Simulation summary

iron (Fe) [Im-3m], chromium replacing iron at the pure screw (1/2)⟨111⟩ dislocation, 1/2⟨111⟩ dislocation, line along ⟨111⟩, one defect every 7.4 Å along the dislocation / RPBE (remark: functionals differ widely in iron) / Hirshfeld magnetic moment of Cr in the bulk: 1.91 Bohr magnetons
one Cr atom on free-standing 1L 1H-MoS2 with a 21.8°-misoriented 5-7 tilt boundary with Mo-Mo bonds, at the transition state for crossing the sheet / r²SCAN+rVV10 (remark: the spin state depends on the k-mesh) / Cr magnetic moment (Hirshfeld): 2.02 Bohr magnetons / total spin moment M_tot: 0 Bohr magnetons
one Cr adatom on free-standing graphene with a V2(H)4 divacancy, i.e. one H bonded to each of the 4 rim atoms, at the preferred binding site / r²SCAN+rVV10 (remark: the spin state depends on the k-mesh; a lower state that displaces an atom of the sheet isn't counted) / Cr magnetic moment (Hirshfeld): 2.88 Bohr magnetons / total spin moment M_tot: 2 Bohr magnetons
one chromium atom on an unsupported 1T-SnS2 monolayer with two sulfur vacancies, one on each side, at the closest possible distance, adatom at its binding site / r²SCAN+rVV10 (remark: the spin state depends on the k-mesh) / Cr magnetic moment (Hirshfeld): 3.05 Bohr magnetons / total spin moment M_tot: 4 Bohr magnetons